DFT results

* MoxW1−xTe2 (x = 0.25)/WSeS heterobilayer: r²SCAN+rVV10 with HSE06 band edges electron barrier from the lower sheet into the upper 0.338 eV
* Y substituting for Ni at the NiSi(101)/Si(111) interface, 1.95×10¹⁴ cm⁻²: DFT-r2SCAN (remark: another sort of site lies lower; a lone dopant may differ; an idealized interface; this method failed its lab check) electron barrier 0.13 eV, hole barrier 0.65 eV